First-principles data

| formula | space group | functional | remark | result |
|---|---|---|---|---|
| La2MgZn4Al3 | P-4m2 | r2SCAN meta-GGA | - | resistivity times mean free path along worst axis 25.0 ×10⁻¹⁶ Ω m² |
| Fr2RhO3 | Cmcm | r²SCAN+rVV10 shifted to the HSE06 gap | - | refractive index at long wavelengths 1.88; electronic permittivity 3.52; refractive index at 589 nm 2.24; birefringence at long wavelengths 0.296; birefringence at 589 nm 1.231; onset of direct absorption at 1 per μm 2.07 eV |
| C18H14N2O5 | Cmc2_1 | r²SCAN+rVV10 | - | energy above hull 249 meV/atom; cohesive energy 5.23 eV/atom; density 1.56 g/cm³ |
| FrYZnPo3 | Cmcm | r²SCAN+rVV10 | - | mean Bader basin volume (Fr) 44.2 Å³; mean Bader basin volume (Y) 17.0 Å³; mean Bader basin volume (Zn) 18.1 Å³; mean Bader basin volume (Po) 50.7 Å³ |
| NbWFe4 | P-3m1 | r2SCAN meta-GGA | - | sizes of spin moments (with spin-orbit coupling, Nb) 0.27 μB; net spin moment (with spin-orbit coupling) 9.68 μB per formula unit |
| RbCuRuF6 | C2/c | r2SCAN meta-GGA | - | quadrupole coupling size (Cu) 102 MHz; highest NQR line (Cu) 52.1 MHz; field gradient Vzz (Ru) -17.2 ×10²¹ V/m²; field gradient's asymmetry (Ru) 0.59; quadrupole coupling size (Ru) 192 MHz; highest NQR line (Ru) 54.3 MHz |
| EuCm3(PO4)4 | Cm | r2SCAN meta-GGA | - | mean Bader charge (Eu) 2.20 e; mean Bader charge (Cm) 2.27 e; mean Bader charge (P) 3.88 e; mean Bader charge (O) -1.53 e |
| PdInTe4 | C2/m | r²SCAN+rVV10 | - | volume 27 Å³/atom |
| YTiCo4 | F-43m | r2SCAN meta-GGA | - | volume 14 Å³/atom |
| MnCoB2 | Pmn21 | r2SCAN meta-GGA | - | plasma frequency 1.70 eV; rms Fermi velocity 1.90 ×10⁵ m/s; resistivity times mean free path 34.5 ×10⁻¹⁶ Ω m²; lowest plasma frequency 1.04 eV; highest plasma frequency 2.21 eV; resistivity times mean free path along best axis 22.0 ×10⁻¹⁶ Ω m² |
| Zr3Ru4Sb | R-3m | r2SCAN meta-GGA | - | absorption of a small sphere in water (400 to 700 nm) 7.4 μm²/μm³; absorption of a small sphere in water (700 to 1350 nm) 2.2 μm²/μm³ |
| Ti3In | Pm-3n | r2SCAN meta-GGA | - | nearest neighbours (Ti–Ti) 2.62 Å; nearest neighbours (Ti–In) 2.93 Å |
| YGa6Al5 | Cmmm | r2SCAN meta-GGA | - | width of hyperbolic range 0.00 eV; mean interband ε2 from 800 to 2500 nm 100 |
| Zr6IrGa2 | P-62m | r2SCAN meta-GGA | metallic, and in good metals electrons carry most of the heat | bulk over shear modulus 2.15; longitudinal sound speed 4.88 km/s; transverse sound speed 2.61 km/s; mean sound speed 2.92 km/s; Debye temperature 318 K; minimum lattice thermal conductivity 0.75 W/(m K) |
| Ca3SnS4 | P4/mmm | r2SCAN meta-GGA | - | bulk over shear modulus 1.61; longitudinal sound speed 5.85 km/s; transverse sound speed 3.42 km/s; mean sound speed 3.79 km/s; Debye temperature 393 K; minimum lattice thermal conductivity 0.86 W/(m K) |
| Ca3LaIn4 | P4/mmm | r2SCAN meta-GGA | - | unscreened plasma energy of free electrons 4.57 eV; least unscreened plasma energy over polarisations 3.99 eV; lowest plasmon 10.74 eV; plasmonic quality −ε1/ε2 at 633 nm 0.51; sunlight absorbed by an opaque piece 36 %; daylight through a 10 nm film 28 % |
| Fe2Ni | Cmcm | r2SCAN meta-GGA | - | volume 12 Å³/atom |
| Er2CdGe2 | P4/mbm | r2SCAN meta-GGA | - | plasma frequency 3.01 eV; rms Fermi velocity 5.28 ×10⁵ m/s; resistivity times mean free path 30.2 ×10⁻¹⁶ Ω m²; lowest plasma frequency 2.71 eV; highest plasma frequency 3.54 eV; resistivity times mean free path along best axis 20.4 ×10⁻¹⁶ Ω m² |
| Fe4(C2O4)(PO4)2·2H2O | P2_1/c | r²SCAN+U+rVV10 | - | mean Bader charge (Fe) 1.53 e; mean Bader charge (H) 0.65 e; mean Bader charge (C) 1.76 e; mean Bader charge (P) 3.87 e; mean Bader charge (O) -1.42 e |
| NbCoIrGa | I-4m2 | r2SCAN meta-GGA | - | bulk modulus 241 GPa |
| CsRbBiF6 | P-31c | r2SCAN meta-GGA | - | electron mass (in the ab plane) 2.7 m_e; electron mass (along c) 3.0 m_e |
| LaPdAs2 | Cmcm | r2SCAN meta-GGA | - | interband ε2 (3 eV) 11; interband ε2 (5 eV) 8.0 |
| NiPtSn2 | P-3m1 | r2SCAN meta-GGA | - | calculated band gap 0.0 eV |
| C10H4Cl2N2S | P-1 | r²SCAN+rVV10 | - | electron density of states mass 6.0 m_e; effective density of conduction states at 300 K 3.7e+20 per cm³; distance to the next conduction band 0.14 eV; hole mass 1.9 m_e; hole density of states mass 2.7 m_e; effective density of valence states at 300 K 1.1e+20 per cm³ |